{"compound": "Cd3BeS4", "space_group": "I-42m", "system": "Pr on Cd's site, site 2a at 0 0 0", "method": "r2SCAN with HSE06 band edges", "remark": "4f levels left out", "transition level above valence band (+1/0) [eV]": 2.67, "transition level below conduction band (+1/0) [eV]": 0.04}
{"compound": "Ga2TiF6", "space_group": "P-3m1", "method": "r2SCAN+U+rVV10", "layer strain when freed [%]": 0.7, "layer spacing in the crystal [Å]": 5.97, "shortest contact between layers [Å]": 3.27}
{"compound": "ordered Mg0.5Zn0.5Se", "space_group": "P-4m2", "system": "neutral zinc vacancy, Zn-rich", "method": "r2SCAN+rVV10", "unrelaxed formation energy [eV]": 4.35, "change of net moment [μB]": 2}
{"compound": "wurtzite AlN", "system": "tin-on-aluminum substitution", "method": "DD-RSH-CAM", "transition level above valence band (+1/-1) [eV]": 5.21, "transition level below conduction band (+1/-1) [eV]": 1.26}
{"compound": "Pb2Ti3O8", "space_group": "C2/m", "system": "interstitial Ti, in the growth that favours it most", "method": "r2SCAN+rVV10 with HSE06 band edges", "remark": "further charges may be stable", "formation energy with Fermi level at valence band top (charge +4) [eV]": -5.28, "formation energy with Fermi level at valence band top (charge +3) [eV]": -3.34}
{"compound": "ZrTi", "space_group": "Amm2", "system": "(010) surface, ending in Zr over Zr and 2 Ti", "method": "DFT-r2SCAN", "work function [eV]": 3.03}
{"compound": "cubic YOF", "space_group": "F-43m", "system": "(110)-oriented surface, terminated by a half-occupied layer of YOF over YOF", "method": "DFT-r2SCAN", "filled surface states above valence top [eV]": 0.74, "empty surface states below conduction bottom [eV]": 0.96, "tensile surface stress averaged over directions [N/m]": 1.7}
{"compound": "La3Pt4", "space_group": "R-3", "system": "(11-20) surface, ending in La over 2 Pt and, on the other side, ending in Pt over La", "method": "DFT-r2SCAN", "mean surface energy [J/m²]": 1.00, "mean tensile surface stress averaged over directions [N/m]": 0.5}
{"compound": "InAl2Sb3", "space_group": "Cc", "system": "magnesium-on-indium substitution, in the growth that favours it most", "method": "r2SCAN+rVV10 with HSE06 band edges", "formation energy with Fermi level in mid gap [eV]": 0.08}
{"compound": "Ni0.5Ru0.5Al", "space_group": "Pm-3m", "system": "random alloy", "method": "DFT-r2SCAN", "volume [Å³ per atom]": 12.5}
{"compound": "ordered Mg0.25Zn0.75S", "space_group": "I-42m", "system": "vanadium-on-magnesium substitution, in the growth that favours it most", "method": "r2SCAN with HSE06 band edges", "formation energy with Fermi level at valence band top (charge +3) [eV]": -0.96, "formation energy with Fermi level at valence band top (charge +2) [eV]": -1.10, "formation energy with Fermi level at valence band top (charge +1) [eV]": -0.92, "formation energy with Fermi level at valence band top (charge 0) [eV]": 1.21, "formation energy with Fermi level at valence band top (charge -1) [eV]": 5.02}
{"compound": "La3GaO6", "space_group": "Cmc21", "system": "Si on Ga's site, in the growth that favours it most", "method": "r2SCAN with HSE06 band edges", "remark": "further charges may be stable", "formation energy with Fermi level in mid gap [eV]": -0.60}